{"formula": "CdRuP2", "sg": "No. 160", "xc": "MS2", "remark": "doubtful: the average over energy may be far from the value at the Fermi level itself, and can even change the other way", "density of states within about 0.2 eV of the Fermi level [states/eV per atom]": 0.788}
{"formula": "GaSb (gallium antimonide)", "sg": "No. 221", "xc": "DFT-LDA", "density of states within about 0.2 eV of the Fermi level [states/eV per atom]": 0.517}
{"formula": "MnFe3", "sg": "No. 187", "xc": "DFT (PBEsol)", "density of states within about 0.2 eV of the Fermi level [states/eV per atom]": 1.209, "mean Fermi velocity [10⁵ m/s]": 3.189}
{"formula": "PtNi3Ge4", "sg": "P4/mmm", "case": "at 15 GPa", "xc": "LAK", "density of states within about 0.2 eV of the Fermi level [states/eV per atom]": 0.400}
{"formula": "In2AuSb3", "sg": "No. 44", "xc": "DFT (PBEsol)", "density of states within about 0.2 eV of the Fermi level [states/eV per atom]": 0.440}
{"formula": "Ta4BC", "sg": "I422", "case": "+2.25% shear strain between [001] and [100]", "xc": "DFT (PBE)", "density of states within about 0.2 eV of the Fermi level [states/eV per atom]": 0.502, "energy relative to the unstrained cell [meV/atom]": 3.095, "shear stress [GPa]": 3.347}
{"formula": "CdRhPtBi", "sg": "No. 216", "xc": "DFT (PBE)", "density of states within about 0.2 eV of the Fermi level [states/eV per atom]": 0.899, "mean Fermi velocity [10⁵ m/s]": 3.478}
{"formula": "Ge2C3", "sg": "No. 166", "xc": "r2SCAN meta-GGA", "density of states within about 0.2 eV of the Fermi level [states/eV per atom]": 0.156}
{"formula": "SbB3N4", "sg": "No. 187", "xc": "DFT-LDA", "density of states within about 0.2 eV of the Fermi level [states/eV per atom]": 0.267}
{"formula": "HfWN2", "sg": "P-6m2", "xc": "DFT (PBE)", "density of states within about 0.2 eV of the Fermi level [states/eV per atom]": 0.177, "mean Fermi velocity [10⁵ m/s]": 2.660}
{"formula": "AgNi", "sg": "No. 156", "xc": "WC", "density of states within about 0.2 eV of the Fermi level [states/eV per atom]": 1.112, "mean Fermi velocity [10⁵ m/s]": 2.523, "spin polarisation near the Fermi level [%]": -65.34, "largest spin moment on one atom [μB]": 0.561}
{"formula": "GeSiC2", "sg": "No. 25", "xc": "DFT (PBE)", "density of states within about 0.2 eV of the Fermi level [states/eV per atom]": 0.263, "mean Fermi velocity [10⁵ m/s]": 7.526}
{"formula": "PbTiO2Te", "sg": "No. 107", "case": "under 10 GPa", "xc": "DFT (PBE)", "density of states within about 0.2 eV of the Fermi level [states/eV per atom]": 0.265}
{"formula": "Pd2GeSi", "sg": "No. 31", "case": "uniaxial strain ∥ [001]: +1.5%", "xc": "r2SCAN meta-GGA", "density of states within about 0.2 eV of the Fermi level [states/eV per atom]": 0.251}
{"formula": "MoRu3", "sg": "No. 187", "case": "uniaxial strain ∥ [11-20]: -1.5%", "xc": "DFT (PBE)", "density of states within about 0.2 eV of the Fermi level [states/eV per atom]": 0.977, "mean Fermi velocity [10⁵ m/s]": 4.663, "energy relative to the unstrained cell [meV/atom]": 4.011, "uniaxial stress, positive in tension [GPa]": -5.783}
{"formula": "Al2GaNAs2", "sg": "No. 71", "case": "under 2 GPa", "xc": "DFT (PBEsol)", "density of states within about 0.2 eV of the Fermi level [states/eV per atom]": 0.224}